Calculated properties

OFR2 run on TaIr7 (space group Fm-3m), neutral Ir vacancy (next to 10 Ir and 2 Ta), 32-atom cell finished: electronic DOS in a window of about ±0.4 eV centered on the Fermi energy = 0.805 states/eV per atom
HSE run on Al5CoNb (space group P4/mmm), neutral missing Al atom (12-fold site), 28-site supercell, all Δμ = 0 relative to the elemental phases (remark: doubtful: it includes the strain energy of another functional's geometry) finished: formation energy E_f = 0.88 eV
TM run on WTi3 (space group Cmcm), (001) face, 4.4 Å thick film finished: electronic DOS in a window of about ±0.2 eV centered on the Fermi energy = 1.575 states/eV per atom
HSE run on Hg3S2Se (space group Cc), (010) face, 19.0 Å thick film finished: ionization potential (IP) = 5.90 eV
rVV10 run on Ga3InTe2Se2 (space group P3m1), neutral In on the Se site (site 3 of 4), 48-atom host supercell (remark: doubtful: the moment doesn't fit the electron count, so bands are partly filled on this k-mesh) finished: calculated HOMO-LUMO gap = 0.000 eV
HSE run on AlIn8, (100)-oriented slab, thickness ≈ 10 Å, Cd substituted for the outermost In (remark: doubtful) finished: WF = 3.85 eV
GGA-PBEsol run on TaRh2Ni (space group I4/mmm), (100) surface, 7.7 Å film finished: E_surf = 2.73 J/m^2
r²SCAN run on NaKPH (space group P3m1) finished: lattice parameter a = 4.966 Å, lattice constant c = 4.319 Å